{"formula": "bare Ru(0001) versus amorphous Si3N4 with 4.3 F and 4.3 NH per nm²", "case": "initial uptake of tricarbonyl(trimethylenemethane)ruthenium after the inhibitor aniline (100 Pa; a layer with a one-molecule gap in each cell wherever it stays), precursor at 10 Pa", "xc": "transition-state theory on r²SCAN+rVV10 (no better than guessing on published processes)", "remark": "this method missed its lab check on sticking probabilities; first steps on ideal surfaces, not a film's selectivity; one patch of a glass that a learned potential made; the limits are for a further step that takes 1 s or no time; the slab has a lower form; this approach missed its lab check on selectivity; uptake on Ru(0001) may be too high; uptake on fluorinated Si3N4 may be too low", "lower limit of log10 of the uptake rate on Ru(0001) over that on fluorinated Si3N4 (250 °C)": 12.9, "lower limit of log10 of the uptake rate on Ru(0001) over that on fluorinated Si3N4 (350 °C)": 11.6, "upper limit of log10 of the uptake rate on Ru(0001) over that on fluorinated Si3N4 (250 °C)": 15.1, "upper limit of log10 of the uptake rate on Ru(0001) over that on fluorinated Si3N4 (350 °C)": 14.3}